1. orthorhombic CsSrBr3 (cesium strontium bromide) (space group Pnma), uniaxial [010] strain of -1.5%: PBEsol unit-cell parameter a 8.417 angstrom, unit cell dimension b 11.48 angstrom, c-axis lattice parameter 8.140 angstrom, mass density 3.887 g/cm3, mean nearest-neighbor separation 3.105 angstrom, minimum first-shell distance around Br 2.969 angstrom
2. tetragonal SbScO3 (space group P4mm): rev-vdW-DF2 effective mass of electrons 0.31 m_e